Computed values

* reaction B(SiH3)3(g) + e⁻ → B(SiH3)2(g) + SiH3⁺(g) + 2e⁻: r2SCAN-D4//ωB97X-D3(BJ) (remark: not checked against measurements) thermodynamic threshold (T = 0 K) 11.59 eV